DFT results

Formula	Symmetry	System	Theory	Remark	Result	experiment
ordered W0.5Mo0.5Pt2 (110) surface	No. 123	d_slab = 5.8 Å	PET-OMAD-S (machine-learned potential)	-	surface energy 2.74 J/m2	-
Au6Ag15Zn10Ni2	P1	far pair	DFT-HSE06	doubtful: it includes the strain energy of another functional's geometry	interaction energy of the pair (negative for attraction) 0.085 eV	-
PtSbSe (11-20) surface	No. 156	d_slab = 7.8 Å	BEEF-vdW	-	density of states within about 0.2 eV of the Fermi level 0.306 states/eV per atom	-
InNOZn (010) surface	No. 26	d_slab = 5.8 Å	TM	doubtful: the cells may differ in a second way, such as a distortion that only some of them made, so their differences needn't come from the stated change	ionization energy 5.23 eV	-
A15 SnTa3	-	point defect Ni(Sn), 1-in-8 replacement	PET-OMat-S (machine-learned potential)	-	substitution energy 0.44 eV	-
Co4CuGa5 (110) surface	No. 123	d_slab = 6.0 Å	DFT-PBEsol	-	net magnetic moment 0.09 μB/atom	-
Cd2O8Si2Sn	No. 12	neutral point defect Sn(i), 26 atoms/cell	B3LYP	-	calculated widest gap near the Fermi level 3.394 eV; calculated gap between filled and empty levels 3.394 eV	-
ordered Cd0.25Hg0.75S0.5Te0.5	No. 160	-	r2SCAN0	-	calculated widest gap near the Fermi level 0.501 eV; calculated gap between filled and empty levels 0.501 eV	-
Zr2PtNi2	P4/mbm	Pd substituting for Pt, 1 in 6	DFT (LDA)	-	density of states within about 0.4 eV of the Fermi level 0.685 states/eV per atom	-
Fe2Pd9Rh	No. 123	neutral point defect V(Pd) (site 1 of 4), 48 atoms/cell	DFT-r2SCAN	-	mean outward shift of the defect site's first shell of neighbours -0.043 Å; largest shift of a host atom 0.060 Å	-
Al8C3N4	No. 166	point defect Cu(Al) (next to 1 C and 3 N), 1-in-24 replacement	DFT (LDA)	-	density of states within about 0.4 eV of the Fermi level 0.182 states/eV per atom; spin polarisation near the Fermi level -25.00 %; net spin moment of the cell 1.49 μB; largest spin moment on one atom 0.441 μB	-
CHf6N5 (010) surface	No. 65	d_slab = 13.6 Å	DFT-r2SCAN	-	mean distance to the nearest neighbour 2.221 Å; distance between the film's outermost nuclei 11.51 Å; shortest distance between two atoms 2.113 Å	-
ordered In0.75Al0.125Ga0.125As0.75P0.25	No. 139	-	DFT-HSE06	-	density of states within about 0.4 eV of the Fermi level 0.404 states/eV per atom	-
NiPt6Zn2 (010) surface	No. 69	d_slab = 11.2 Å	PET-OMat-S (machine-learned potential)	-	surface energy 1.62 J/m2	-
CuO4RhZn	No. 74	point defect Au(Zn), 1-in-4 replacement	DFT (LDA)	doubtful: it includes the strain energy of another functional's geometry	substitution energy 3.84 eV	-
CuFeSb	R-3m	Co substituting for Fe, 1 in 8	DFT-PBEsol	-	lattice constant a 4.040 Å; lattice constant c 19.73 Å; mean distance from the doped site to its 11 nearest neighbours 2.588 Å; change in volume per atom -0.416 %	-
Ge4Si9Sn	No. 160	-	DFT-HSE06	-	density of states within about 0.4 eV of the Fermi level 0.044 states/eV per atom	-
F6TiY (001) surface	No. 225	d_slab = 4.1 Å	DFT-r2SCAN	-	largest spin moment on one atom 0.736 μB	-
Al2AuCaPt (100) surface	No. 129	d_slab = 6.4 Å	r2SCAN+SOC	doubtful	density of states within about 0.2 eV of the Fermi level 0.350 states/eV per atom	-
AlB2Ga2P5 (010) surface	No. 8	d_slab = 7.1 Å	PET-OMAD-S+D3(BJ) (machine-learned potential)	-	surface energy 1.35 J/m2	-
ferrous sulfate (100) surface	No. 31	d_slab = 8.9 Å	DFT-r2SCAN	not the ground state; doubtful: the result may have an error that comes from the set-up or the analysis	largest spin moment on one atom 3.531 μB	-
ordered Cd0.75Zn0.25S	No. 38	neutral point defect V(S) (next to 2 Cd and 2 Zn), 32-site supercell, all Δμ = 0 relative to the elemental phases	DFT-HSE06	-	formation energy 3.24 eV	-
GeTi3 (010) surface	No. 63	d_slab = 9.1 Å	HSE12s	doubtful: it includes the strain energy of another functional's geometry	surface energy 1.92 J/m2	-
Al8Fe4Zr	No. 139	-	PBEsol+DMFT	-	largest lasting moment of a d shell in the paramagnet 0.903 μB; largest instantaneous moment of a d shell 1.863 μB	-
Pt2RhSc4Zn	No. 166	-	DFT-PBEsol	-	density of states within about 0.2 eV of the Fermi level 0.581 states/eV per atom; shear modulus (Hill average) 51.20 GPa; Young's modulus (Hill average) 136.1 GPa; elastic constant C11 204.9 GPa; elastic constant C12 100.6 GPa; elastic constant C13 93.78 GPa	-
L12 FePd3	-	point defect Na(Pd), 1-in-24 replacement	DFT-HSE06	-	substitution energy 1.08 eV	-
ordered FeCoSi0.5Ge0.5	No. 31	-	PBEsol+DMFT	-	largest lasting moment of a d shell in the paramagnet 1.753 μB; largest instantaneous moment of a d shell 2.278 μB; mass enhancement of the quasiparticles 3.074	-
Al2Ge2O8Sr	No. 147	-	rigid-ion Morse (force field)	-	elastic constant C44 30.64 GPa; Poisson's ratio (Hill average) 0.299; longitudinal speed of sound in a polycrystal 5.919 km/s; transverse speed of sound in a polycrystal 3.171 km/s; elastic Debye temperature 433.5 K	-
La2Sc3	R-3m	-	DFT-PBEsol	-	bulk modulus 42 GPa	-
hafnium triselenide	No. 11	-	HSE06+D3(BJ)	-	calculated widest gap near the Fermi level 0.684 eV; calculated gap between filled and empty levels 0.684 eV	optical gap 1.02 eV (ZrSe3 type, diffuse reflectance spectroscopy)
HfN6NbTi4	No. 156	neutral point defect V(N) (site 5 of 6), 48 atoms/cell	DFT-r2SCAN	-	mean outward shift of the defect site's first shell of neighbours 0.001 Å; largest shift of a host atom 0.048 Å	-
AuCoSn4	-	film with its surfaces parallel to the (10-10) planes, thickness ≈ 8 Å, indexed as {211} in the underlying cubic cell, Sb substituted for the outermost Sn	DFT-PBEsol	doubtful: a label or description may not fit the structure that was computed	density of states within about 0.2 eV of the Fermi level 0.554 states/eV per atom	-